DFT (PBEsol) run on TaBO4 (I41/amd) finished: E_form = -2.79 eV/atom
r²SCAN+rVV10 run on CaBe4CN2 (#123) finished: E_form = -0.91 eV/atom
r²SCAN+rVV10 run on PbCeBr6 (#163) finished: E_form = -1.46 eV/atom
r²SCAN+U run on Co6Fe3Ge3O16 (#160) finished: E_form = -1.60 eV/atom
DFT (r2SCAN) run on NaAuO2 (#12) finished: E_form = -0.90 eV/atom
hybrid DFT (HSE06) run on Ba3Lu2O5Se (#123) finished: E_form = -3.03 eV/atom
DFT (r2SCAN) run on Tl2PdF6 (#225) finished: E_form = -1.80 eV/atom
r²SCAN+rVV10 run on MnCr2TiS6 (#162) finished: E_form = -1.20 eV/atom